Task: estimate the r2SCAN+rVV10 result for the band of the torsion of OH bonded to Si (mixed with the bend of OH bonded to Zr; one mode per cell) at the reacting site before the step Zr-O-H* + Hf(NMe2)4 → Zr-O-Hf(NMe2)3* + HNMe2 (earlier: ZrCl4 binds at O-H and loses Cl as HCl, then H2O replaces the grafted group's Cl with OH, releasing HCl (three times)) on SiO$_{2}$(101) (α-cristobalite, 4.9 single silanols/nm²) (supercell cross-section 1.6 nm²).
Answer: contribution of the assigned motion to the band 42 %